[PBE] Ga2NAs (space group R3m), Sn atom occupying a N lattice site, 1 in 7 (remark: doubtful: it includes the strain energy of another functional's geometry): substitution energy = -0.01 eV
[r2SCAN] C15 ZrMo2 (space group Fd-3m), Hf atom occupying a Zr lattice site, 1 in 8 (remark: doubtful: it includes the strain energy of another functional's geometry): substitution energy = -0.10 eV
[r2SCAN] CaHgBi (space group F-43m), Cd atom occupying a Hg lattice site, 1 in 8 (remark: doubtful: it includes the strain energy of another functional's geometry): substitution energy = 0.12 eV
[r2SCAN+D3(BJ)] ordered MoS0.5Se1.25Te0.25 (space group P3m1), Cl atom occupying a S lattice site (site 1 of 2), 1 in 6: substitution energy = 1.00 eV
[PET-MAD-S 1.6 (machine-learned potential)] ordered InP0.5Sb0.5 (space group R3m), S atom occupying a Sb lattice site, 1 in 7: substitution energy = -0.88 eV
[PBEsol] Li3Ag (space group P6_3/mmc), Mg atom occupying a Li lattice site, 1 in 18: substitution energy = -0.19 eV
[LDA] ordered Cd0.2Zn0.8S0.6Se0.4 (space group Cm), P atom occupying a Se lattice site (site 2 of 2), 1 in 6 (remark: doubtful): substitution energy = 1.75 eV
[r2SCAN] Cu2FeSnS4 (space group Fmm2), Sb atom occupying a Sn lattice site, 1 in 4 (remark: doubtful: it includes the strain energy of another functional's geometry): substitution energy = 1.25 eV
[r2SCAN] NbZrO4 (space group P-4m2), In atom occupying a Nb lattice site, under -2.4% of biaxial strain in the (001) plane, 1 in 4 (remark: doubtful: it includes the strain energy of another functional's geometry): substitution energy = 0.65 eV
[r2SCAN+D3(BJ)-ATM] ordered Bi2Te0.25Se0.75 (space group P3m1), Sb atom occupying a Bi lattice site (site 6 of 8), 1 in 32 (remark: doubtful: it includes the strain energy of another functional's geometry): substitution energy = -0.06 eV
[MACE-MPA-0 (machine-learned potential)] ordered ZnSn0.5Si0.5O3 (space group P2_1/c), Ge atom occupying a Si lattice site, 1 in 4: substitution energy = 2.76 eV
[PBE] In5P2As3 (space group Cm), Se substituting for P (site 2 of 2), 1 in 6 (remark: doubtful: it includes the strain energy of another functional's geometry): substitution energy = -0.21 eV
[PBEsol] ordered Ge0.5Si0.5O2 (space group Cmmm), Sb atom occupying a Ge lattice site, 1 in 4: substitution energy = 3.53 eV
[r2SCAN] Mo6IrPt (space group Pm-3), Cu atom occupying a Pt lattice site, 1 in 4 (remark: doubtful: it includes the strain energy of another functional's geometry): substitution energy = 0.83 eV
[r2SCAN] WCrSi4 (space group C2/m), Co atom occupying a Cr lattice site, 1 in 6 (remark: doubtful: it includes the strain energy of another functional's geometry): substitution energy = 1.31 eV
[PBE] β-Si3N4, Sb atom occupying a Si lattice site, 1 in 12 (remark: doubtful): substitution energy = 6.81 eV
[LDA] Pt, substitutional Au, 1 in 27 (remark: doubtful: it includes the strain energy of another functional's geometry): substitution energy = 0.41 eV
[r2SCAN] GaP (space group P3m1), Hg atom occupying a Ga lattice site, 1 in 18 (remark: doubtful: it includes the strain energy of another functional's geometry): substitution energy = 2.15 eV
[PBE] α-Cs3Sb2Cl9 (space group P321), Bi atom occupying a Sb lattice site, 1 in 4 (remark: doubtful: it includes the strain energy of another functional's geometry): substitution energy = -0.42 eV
[MACE-MPA-0 (machine-learned potential)] ZnSnO3 (space group C2/m), In atom occupying a Sn lattice site, 1 in 6: substitution energy = 1.13 eV
[LDA] θ-Al2Cu (space group I4/mcm), Zn atom occupying an Al lattice site, 1 in 16 (remark: doubtful: it includes the strain energy of another functional's geometry): substitution energy = 0.41 eV
[PBE] LiO4Br, Se atom occupying a Br lattice site in a sheet, 1 in 4 (remark: doubtful: it includes the strain energy of another functional's geometry): substitution energy = -2.97 eV
[revTPSS] MoAlGe (space group P3_212), Ga atom occupying a Ge lattice site, 1 in 9 (remark: doubtful: it includes the strain energy of another functional's geometry): substitution energy = 0.36 eV
[r2SCAN+D3(BJ)] α-Sb2Te3, Mg atom occupying a Sb lattice site, 1 in 14 (remark: doubtful): substitution energy = -1.56 eV